Simulation summary

Formula  Symmetry  System  Theory  Remark  Vertical transition energy for radiative electron capture, initial charge state +1 [eV]  Vertical photoionisation energy for electron release from charge state 0 [eV]  Eem^vert (h⁺ capture, initial q = 0) [eV]  Vertical photoionisation energy for hole release from charge state +1 [eV]
diamond cubic Si  Fd-3m  Au on Si's site next to interstitial vanadium (V, which isn't a vacancy), net spin 1 μB at charge +1 and 2 μB at charge 0  r2SCAN meta-GGA  may be a broken-symmetry spin state; such energies were too low in their lab check  0.62  0.68  0.10  0.15
alpha-Al2O3  -  interstitial Pt atom, net magnetization 1 μB (q = +1), 0 μB (q = 0)  HSE06 hybrid DFT  such energies were too low in their lab check  2.14  6.06  2.05  5.98